DFT results

According to B3LYP-D4/C-PCM with 12 explicit outer waters, the [TiOCl2(H2O)3] species in an aqueous medium (octahedrally coordinated, singlet spin state) has an average first-shell Ti–Cl distance of 2.415 Å, a mean Ti–O(oxido) bond length of 1.637 Å, an average Ti–OH₂ bond length of 2.233 Å, a number of solute–outer water hydrogen bonds with the solute as donor of 6 and a hydrogen-bond number NHB (donor: outer waters, acceptor: solute) of 5.